Calculated properties

* ClCuLaN (space group R3m, no. 160): revPBE E_f -1.09 eV per atom